Formula & Symmetry & Case & Functional & Migration barrier for Mg by vacancies along the easiest path, by HSE06 [eV] \\
\hline
MgNiSiO4 & Imma & ion: Mg, by: vacancy, directions: 1 & a search for hops corrected in HSE06 (with a learned potential, which alone relaxed some or all structures) & 0.73 \\
magnesium zinc chloride (MgZn$_{2}$Cl$_{6}$) & C2/c & - & a search for hops corrected in HSE06 (with a learned potential, which alone relaxed some or all structures) & 0.96 \\
strontium magnesium chloride (Sr$_{2}$MgCl$_{6}$) & P$\bar{3}$ & ion: Mg, by: vacancy, directions: 1 & a search for hops corrected in HSE06 (with a learned potential, which alone relaxed some or all structures) & 0.62 \\
Nd$_{6}$Mg$_{3}$GeSe$_{14}$ & P3 & ion: Mg, by: vacancy, directions: 1 & a search for hops corrected in HSE06 (with a learned potential, which alone relaxed some or all structures) & 0.80 \\